Formula & Symmetry & System & Method & Remark & Result \\
\hline
adsorbate-free Ge(100) with buckled Ge-Ge dimers in a p(2×2) arrangement & - & F atom (bonded to Ge of the surface; one of 2 alike) of the adsorbed product of the step WF5* → WF4* + F* (earlier: WF6 dissociates at its bond to F), coverage = 0.78/nm2 & r2SCAN on r2SCAN+rVV10 geometries & the product may have lower forms; less sure, as electrons probably drifted into a level that the hole pulls down & Bader charge of F with the core hole (hole charge included) 0.00 e; ΔN_Bader of the adsorbate (core-hole state minus ground state, overestimates charge transfer) 0.20 \\
bare m-HfO₂(001) surface & - & F atom (in F4Mo; bonded to Mo, and to 2 Hf of the surface) of reacted MoF6 (split into F4Mo (on Hf and O) and 2 × F (on Hf)), coverage = 0.95/nm2 & r2SCAN on r2SCAN+rVV10 geometries & the surface is metastable, as it has a lower form; other products may be lower & ground-state q_Bader(F) -0.77 e; Bader charge of F with the core hole (hole charge included) -0.04 e; ΔN_Bader of the adsorbate (core-hole state minus ground state, overestimates charge transfer) 0.20 \\
W(001)/o-Hf₀.₅Zr₀.₅O₂/W(001) capacitor with an excess of 6.0 O/nm² & - & added F atom (bonded to 2 Zr at 2.09 to 2.10 Å with an angle of 142°; 2.5 Å into the orthorhombic Hf0.5Zr0.5O2 from the electrode's outer plane that the polarization points towards) at interstitial F (2.5 Å into the orthorhombic Hf0.5Zr0.5O2 from the electrode's outer plane that the polarization points towards) in a stack & DFT (r2SCAN) & one small model of the interface; the stack has a lower, rebuilt form; includes a wider rearrangement of the stack & q_Bader(F) in the ground state -0.80 e; number of electrons gained by the core-ionized atom in bands within ~1 eV of E_F 0.00 \\
(111) face of TiN with a full O adlayer, one-third H-capped, occupying the positions of the missing next N layer & - & F atom (in CHF2; bonded to C; accepting an H bond from O; one of 2 alike) of reacted CF2 (turned into CHF2 (with H from the slab, on O)), coverage = 1.08/nm2 & r2SCAN on r2SCAN+rVV10 geometries & an idealized termination; other products may be lower; the hole is probably overscreened in this small cell & Bader charge of F with the core hole (hole charge included) 0.04 e; ΔN_Bader of the adsorbate (core-hole state minus ground state, overestimates charge transfer) 0.36 \\
hexagonal La2O3 & P-3m1 & F on O's site next to Ge on La's site, charge +2, on the O site with 6 La at 2.73 Å, atom: F with 5 La at 2.54 to 2.88 Å and 6 O at 2.94 to 3.22 Å, part of the defect & DFT (r2SCAN) & - & F Bader charge q (ground state) -0.85 e \\
Mo & Im3̄m & (100) cleavage with F occupying interstitial sites on the fracture plane, F coverage 2.52 atoms nm⁻² or 1 per 4 primitive 1×1 cells of the plane, no net cell charge, cut through a 1.58 Å interlayer gap, F embedded in the bulk before separation & DFT (r2SCAN) & r2SCAN probably overstates the clean faces' magnetism & F Bader charge -0.82 e; shortest fluorine-molybdenum distance 2.023 angstrom; elongation along the sheet normal 0.22 angstrom \\
bare AlN(10-10) & - & F atom (bonded to C; F-C 1.33 Å) of intact adsorbed octafluorocyclobutane, coverage 1.08 per nm² & r2SCAN on r2SCAN+rVV10 geometries & - & ground-state q_Bader(F) -0.66 e \\
am-Al₂O₃ with a surface F concentration of 7.2 at./nm² & - & surface F atom (bonded to 2 Al; 0.1 Å above the adsorbate-free surface's top heavy atom) beside reacted CF2 (split into CF (on Al and O) and F (on Al)), coverage = 0.90/nm2 & r2SCAN on r2SCAN+rVV10 geometries & one small patch, and a learned potential made the glass; the surface is metastable, as it has a lower form; other products may be lower & ground-state q_Bader(F) -0.87 e; Bader charge of F with the core hole (hole charge included) -0.03 e \\